intermetallic Ta2MoOs in Fm-3m; r2SCAN; rigidity modulus: 142 GPa; elastic modulus: 364 GPa